At the LDA level, a free-standing 2D crystal of TaWSe4 shows a N(E) within ~0.2 eV of E_F of 0.580 states/eV per atom.

According to GGA-PBEsol, Pt6Ge2Si (P-6, #174) (under biaxial strain of -1.6% in the (11-20) plane) has a N(E) within ~0.2 eV of E_F of 0.195 states/eV per atom, an elastic strain energy of 2.722 meV atom⁻¹ and an average of the two in-plane principal stresses (tension taken as positive) of -1.735 GPa.

According to GGA-PBEsol, CoPtPAs (Pmm2, #25) has a N(E) within ~0.2 eV of E_F of 0.600 states/eV per atom.

According to GGA-PBEsol, Mn2OTe (R-3m, #166) (remark: doubtful: the average over energy may be far from the value at the Fermi level itself, and can even change the other way) has a N(E) within ~0.2 eV of E_F of 0.305 states/eV per atom.

At the GGA-PBE level, Zr6AlSb (C2/m, #12) (under biaxial strain of +1% in the (001) plane) shows a N(E) within ~0.2 eV of E_F of 1.071 states/eV per atom.

According to LDA, La2GaAlSe6 (P4/mmm, #123) has a N(E) within ~0.2 eV of E_F of 0.279 states/eV per atom.

At the GGA-PBE level, TiVO4 (Cmmm, #65) shows a N(E) within ~0.2 eV of E_F of 0.483 states/eV per atom, a spin polarisation of the electronic states near the Fermi level of 99.61 % and a max. atomic spin moment m_s of 0.765 μB.

According to LDA, NbSSe (P-3m1, #164) has a N(E) within ~0.2 eV of E_F of 0.881 states/eV per atom.

At the GGA-PBEsol level, RhGe (rhodium monogermanide) (P63/mmc, #194) shows a N(E) within ~0.2 eV of E_F of 0.374 states/eV per atom and a Fermi-surface average of v_F of 7.505 10⁵ m/s.

At the r2SCAN+D3(BJ) level, AlB3N2P2 (P3m1, #156) (under biaxial strain of -2.4% in the (0001) plane) shows a N(E) within ~0.2 eV of E_F of 0.160 states/eV per atom and an average of the two in-plane principal stresses (tension taken as positive) of -16.06 GPa.

At the LDA level, TiCoNiSi6 (P3m1, #156) (external pressure of 5 GPa) shows a N(E) within ~0.2 eV of E_F of 0.257 states/eV per atom.

At the PBE+SOC level, moncheite (platinum ditelluride) (under biaxial strain of -1.5% in the (10-10) plane, other dimensions fixed) shows a N(E) within ~0.2 eV of E_F of 0.436 states/eV per atom and a Fermi-surface average of v_F of 5.245 10⁵ m/s.

At the LDA level, RuRhCo2 (P3m1, #156) (under biaxial strain of +1.5% in the (0001) plane) shows a N(E) within ~0.2 eV of E_F of 1.066 states/eV per atom, a Fermi-surface average of v_F of 3.607 10⁵ m/s, a spin polarisation of the electronic states near the Fermi level of -4.55 %, a max. atomic spin moment m_s of 1.478 μB, an elastic strain energy of 9.012 meV atom⁻¹ and an average of the two in-plane principal stresses (tension taken as positive) of 8.090 GPa.

At the GGA-PBE level, BaMgBiCl (P4/nmm, #129) shows a N(E) within ~0.2 eV of E_F of 0.266 states/eV per atom.

At the GGA-PBEsol level, IrCoGeSi (P21, #4) (ε_[001] = -2%, uniaxial) (remark: doubtful: the average over energy may be far from the value at the Fermi level itself, and can even change the other way) shows a N(E) within ~0.2 eV of E_F of 0.307 states/eV per atom.

According to GGA-PBE, hexagonal close-packed vanadium metal has a N(E) within ~0.2 eV of E_F of 1.787 states/eV per atom.

At the LDA level, YAu2Tl (Fm-3m, #225) (external pressure of 0.5 GPa) shows a N(E) within ~0.2 eV of E_F of 0.449 states/eV per atom and a Fermi-surface average of v_F of 8.464 10⁵ m/s.

According to GGA-PBEsol, BaCaPb2O6 (P4/mmm) (on the lattice of BaCaSn2O6) has a N(E) within ~0.2 eV of E_F of 0.029 states/eV per atom.

According to GGA-PBE, Nb3Se2Te4 (P3m1, #156) has a N(E) within ~0.2 eV of E_F of 0.683 states/eV per atom.

At the GGA-PBEsol level, TiN (titanium(III) nitride) shows a N(E) within ~0.2 eV of E_F of 0.403 states/eV per atom and a Fermi-surface average of v_F of 7.337 10⁵ m/s.

At the LDA level, AgZn (R-3m, #166) shows a N(E) within ~0.2 eV of E_F of 0.281 states/eV per atom, a Fermi-surface average of v_F of 11.58 10⁵ m/s and a relative energy E_rel vs. the CsCl-type polymorph of 21.42 meV atom⁻¹.

According to LAK, RuCoPtSi6 (Imm2) has a N(E) within ~0.2 eV of E_F of 0.359 states/eV per atom.

According to WC, KCuVN2 (P-4m2, #115) (ε_[110] = +2%, uniaxial) has a N(E) within ~0.2 eV of E_F of 0.374 states/eV per atom, a spin polarisation of the electronic states near the Fermi level of 60.62 % and a max. atomic spin moment m_s of 0.743 μB.

At the GGA-PBE level, Nb2Si3C5 (P3m1, #156) shows a N(E) within ~0.2 eV of E_F of 0.379 states/eV per atom.

At the AM05 level, BaSrRu2O6 (Amm2, #38) (applied [001]–[010] shear of +3%) shows a N(E) within ~0.2 eV of E_F of 0.600 states/eV per atom.

At the GGA-PBE level, RuNiGaAl (P4mm, #99) (under biaxial strain of -2% in the (001) plane) shows a N(E) within ~0.2 eV of E_F of 0.354 states/eV per atom and a Fermi-surface average of v_F of 5.301 10⁵ m/s.

At the LDA level, RuPBr (P-6m2, #187) (external pressure of 1 GPa) shows a N(E) within ~0.2 eV of E_F of 1.042 states/eV per atom, a spin polarisation of the electronic states near the Fermi level of -16.49 % and a max. atomic spin moment m_s of 1.369 μB.

According to GGA-PBEsol, CdCo2O3 (P3m1, #156) (external pressure of 16 GPa) has a N(E) within ~0.2 eV of E_F of 0.762 states/eV per atom and a max. atomic spin moment m_s of 2.116 μB.

According to GGA-PBEsol, WC-type NbN (P-6m2) (+1% uniaxial strain along [0001]) has a N(E) within ~0.2 eV of E_F of 0.112 states/eV per atom, an elastic strain energy of 2.312 meV atom⁻¹ and a uniaxial normal stress (compression negative) of 7.413 GPa.

At the LDA level, Re3B (Cmcm, #63) (under biaxial strain of -2.25% in the (001) plane) shows a N(E) within ~0.2 eV of E_F of 0.537 states/eV per atom, an elastic strain energy of 24.10 meV atom⁻¹ and an average of the two in-plane principal stresses (tension taken as positive) of -14.48 GPa.

According to GGA-PBE, In3Ga (Cmmm, #65) (external pressure of 2 GPa) has a N(E) within ~0.2 eV of E_F of 0.447 states/eV per atom.

According to GGA-PBE, TaNbN (Cm, #8) has a N(E) within ~0.2 eV of E_F of 0.376 states/eV per atom.